Simulation summary

BF3 adsorbed on hydroxylated wurtzite ZnO(0001), with 5.6 bridging OH per nm², coverage 0.92 per nm², intact; r²SCAN+rVV10 (remark: the slab has an unscreened polarization field; a bond of the surface opens); closest bonding distance of adsorbate F to surface Zn 2.09 Å; closest bonding distance of adsorbate B to surface O 1.43 Å; maximum adsorption-induced B–F bond length change 0.168 Å